Q³ α-cristobalite SiO₂(101) surface (4.9 SiOH nm⁻²), band of the O-H stretch of OH bonded to Zr (the 2nd highest in wavenumber of 3 such; one mode per cell) at the reacting site before the step Zr-O-H* + HfCl4 → Zr-O-HfCl3* + HCl (earlier: ZrCl4 binds at O-H and loses Cl as HCl, then H2O replaces the grafted group's Cl with OH, releasing HCl (three times)), 1.6 nm² cell | GGA-PBEsol (remark: not checked against measurements; rough, from few k-points) | infrared intensity (per cell, summed over both in-plane directions): 150 km/mol
otherwise H-passivated (111) surface of Si, band of the Si-H stretch of SiH bonded to three Si (2 modes per cell) beside the reacting site before the step SiH2Cl2(g) → SiHCl2* + H* (at two neighbouring top atoms (bare Si and bare Si)), 1.2 nm² cell | rev-vdW-DF2 (remark: not checked against measurements) | infrared intensity (per cell, field normal to the surface): 27 km/mol